Calculations on monoclinic YNbO<sub>4</sub> with PBEsol yield a ⟨d<sub>NN</sub>⟩ (Y site, 8-fold coordination) of 2.342 Å.